Compound	Space group	Case	Theory	Average Pt 4f7/2 screening shift [eV]
Ba3Pt	Pnma, orthorhombic	element: Pt	DFT (r2SCAN)	0.79